First-principles data

Formula  Symmetry  Functional  Remark  Maximum atomic magnetic moment μ_max [μ_B]  Volume magnetization μ_0M [T]  Magnitude of the spin polarization at the Fermi level [%]  Energy by which FM order is favored over the best competing order [meV per magnetic atom]
Y12Fe2Cu2Ag3  Immm  r2SCAN meta-GGA  the magnetic order is undecided  2.08  0.00  0.0  -1.7